Within transition-state theory with Eckart tunneling on ωB97M-V//ωB97X-D3(BJ), the gas-phase proton-transfer reaction W(OH)Br₄ + H₂O → W(OH)₂Br₃ + HBr (remark: this method missed its lab check on rates; strong spin-orbit coupling is left out) is found to have a log10 of the reaction efficiency k/k_coll at 100 °C in the high-pressure limit of -5.2, a log10 of the reaction efficiency k/k_coll at 200 °C in the high-pressure limit of -5.1, a log10 of the reaction efficiency k/k_coll at 300 °C in the high-pressure limit of -5.0 and a log10 of the reaction efficiency k/k_coll at 400 °C in the high-pressure limit of -4.9.
A C atom (in CH3; bonded to 3 H, and to Al of the surface) of the adsorbed product of the step OMe* → O* + CH3* (earlier: OMe is adsorbed alone) on clean (111) surface of aluminum (coverage 0.91 per nm²) was studied in r2SCAN+rVV10 (remark: the product may have lower forms), where its C–H bond length equals 1.09 Å, its bond length between adsorbate C and surface Al equals 1.97 Å and its height h above the top non-H atom of the adsorbate-free slab equals 3.0 Å.
A surface C atom (bonded to 3 Si, and to Zn of the adsorbate; level with the adsorbate-free surface's top heavy atom; one of 2 alike) beside reacted ZnEt2 (split into C2H5Zn (on C and Si) and C2H5 (on Si)) on bare (112̄0) face of 4H-SiC (coverage 0.93 per nm²) was studied in r2SCAN on r2SCAN+rVV10 geometries (remark: other products may be lower), where its Bader charge on C in the ground state equals -2.53 e, its Bader charge on C in the core-hole state, including the charge of the hole equals -2.25 e and its range (max − min) of C 1s shifts over like atoms in the initial-state approximation equals 0.09 eV.
Within DD-PBE0 on HSE06 geometries, the N-W pair (N_O–W_Hf) in HfZrO₄ (HZO) [Pc, #7] (polar orthorhombic phase, Hf and Zr in alternate (001) planes, charge 0, spin 1/2, on the O site with 2 Hf and 1 Zr at a mean 2.11 Å, about C1 symmetry, nucleus: O with 1 W at 2.01 Å, 1 Hf at 2.05 Å and 1 Zr at 2.19 Å, 2.01 Å from the atom with the most spin) (remark: the sign means little, as η is near 1) is found to have a ¹⁷O quadrupole coupling constant of -2.46 MHz.
A Be dopant on a Si site (Be_Si) in NbSi₂ (niobium disilicide) [P6₂22, #180] (rich limits set by the pure elements or spontaneous vacancies, ignoring other compounds) was studied in optB86b-vdW on r2SCAN geometries (remark: not checked against measurements), where its defect formation energy of dissolved Be, Nb-rich chemical potentials, bulk Be reference equals -0.03 eV and its defect formation energy of dissolved Be, Si-rich chemical potentials, bulk Be reference equals 0.77 eV.
A C atom (in C5HF4O2; bonded to 2 F and C; one of 2 alike) of reacted hexafluoroacetylacetone (enol) (split into C5HF4O2 (on Ti), 2 × F (on Ti) and H (on Ti)) on bare Ti(0001) (coverage 0.84 per nm²) was studied in PBEsol ΔSCF on r2SCAN+rVV10 geometries (remark: not checked against measurements; other products may be lower), where its core-level C 1s binding-energy shift (relative to C bonded to 3 F and C in gaseous Hhfac, a mean over 2 such atoms, after adding the adsorbate-free surface's work function) equals -5.91 eV.
Within r²SCAN, the Ga–vacancy pair (Ga_Si–V_Si) in diamond cubic silicon (in its lowest form at each charge) is found to have a charge-state +1 relaxation volume, Fermi level pinned to the valence band edge of -3.9 Å3, a relaxation volume in charge state +1 with the Fermi level at the conduction band minimum of -6.7 Å3, a strain derivative of the defect formation energy, dE_f/dε, for biaxial tension in the (001) plane, q = +1, EF at the VBM of 30 meV/%, a lowest slope of formation energy vs. tensile strain among defect orientations, uniaxial stress along [110], charge +1, Fermi level at the valence band maximum of 10 meV/% and a strain coefficient of the formation energy (tension positive) for uniaxial loading along [110] with free lateral relaxation, most positive over orientations, charge +1, Fermi level at EV of 18 meV/%.
the reaction HCOOH* → HCOO* + H* on Mo(321) precovered with 7.2 Cl per nm² (1.11 nm² cell) was studied in optB88-vdW//rev-vdW-DF2 (remark: the same calculation in rev-vdW-DF2 missed its lab check on clean surfaces' barriers; any barrier to entering the layer is left out), where its energy of the activated complex relative to the reactant in the gas phase equals -0.71 eV.
Within r2SCAN molecular dynamics, the recoil ejection of N from the surface of free h-BN monolayer in vacuum (kick 50° from the outward normal at a random open azimuth to the N atom, which has 3 N-B bonds to the surface and is outermost, 4.06 nm² cell at 0 K, one trajectory after a recoil of 21.58 eV) is found to have a peak magnitude of the restoring force acting on the N recoil of 3.81 eV/Å, a height of the N atom above its initial position when the force peaks of 2.14 Å, a polar emission angle as the N comes clear of the surface of 20 deg, an in-plane kinetic energy of N on leaving the surface of 0.14 eV, a kinetic energy of the substrate when N clears the surface of 4.58 eV and a largest displacement of any substrate atom when the nitrogen atom breaks free of the surface of 0.71 Å.
Within r²SCAN, a Zn atom (bonded to 4 O; 2.69 Å from the defect) at interstitial H (charge +1; as a hydroxyl; nearest metals Ga at 2.4 Å, Zn at 2.7 Å, Ga at 2.8 Å, Zn at 2.8 Å and Ga at 3.4 Å) in Ga-Zn-O in the amorphous phase (Ga:Zn at. ratio 1:1) (remark: such values missed their lab check; a learned potential made the glass; the sign means little, as η is near 1) is found to have a ⁶⁷Zn quadrupole coupling constant (C_Q) of -25.9 MHz and an EFG asymmetry parameter η of 0.98.
An O atom (bonded to 1 In and 3 Zn; 3.18 Å from the defect) (the lower in coupling of 2 such) at an O vacancy holding one H (charge -1; as H on metal; the missing O was bonded to 3 In and 2 Zn; nearest metals In at 1.8 Å, Zn at 2.1 Å, In at 2.3 Å, In at 2.8 Å and Zn at 2.9 Å) in In-Zn-O in the amorphous phase (In:Zn at. ratio 1:2) was studied in LAK on r2SCAN geometries (remark: such values missed their lab check; a learned potential made the glass; it may ionize in a larger cell; metals trap two of the electrons, and in HSE06 such forms are almost never as stable as charge +1), where its ¹⁷O quadrupolar coupling constant C_Q equals -1.94 MHz.
Within r²SCAN, one impact of a neutral 25 eV F atom on bare m-HfO₂(1̄11) surface (incident along the normal, on a line that passes 0.80 Å from O 1.2 Å below the top and 1.59 Å from Hf 1.2 Å below the top, slab at 0 K, at the moment of the greatest force on the projectile) (remark: not checked against measurements; one trajectory, not a mean) is found to have a potential energy V (zero for the slab at rest with the projectile far away) of 9.46 eV.
The In-Li pair (In_Ga–Li_Ga) in hexagonal gallium(III) nitride (charge -2, atom: Li with 4 N at 2.00 to 2.04 Å, part of the defect) was studied in r²SCAN, where its ground-state Bader charge of Li equals 0.83 e.
layered hexagonal (held flat) AlN with Mg on 12.5% of the cation sites and Zr on 12.5% of the cation sites, with the dopants confined to every second basal plane (stress-free, Al36Mg6Zr6N48 cell) was studied in r2SCAN+rVV10, where its effective coordination number of N equals 4.5 and its average bond distance of N to its bonded neighbors equals 1.994 Å.
The band of the C-H stretch of CH bonded to two C and Ru (4 modes per cell) at the reacting site after the step C5H5* → C5H4* + H* (earlier: Cp is adsorbed alone) on clean (0001) surface of ruthenium (1.0 nm² cell) was studied in PBEsol (remark: the product may have lower forms), where its average length of the stretching bonds equals 1.095 Å.
Within LDA on r2SCAN+rVV10 geometries, a short-circuited Mo(110)/Hf₀.₅Zr₀.₅O₂(001)/Mo(110) capacitor with a polar Pca2_1 film (8 cation planes thick, ordered alloy, bcc Mo strained to fit the film, abrupt single-domain model, polarization counted from cubic fluorite, with Nb in place of the metal of the electrode's first plane at its top interface, polarized away from the top interface) (remark: not checked against measurements) is found to have an Ez in the film (+z along the out-of-plane polarization) of 3.1 MV/cm.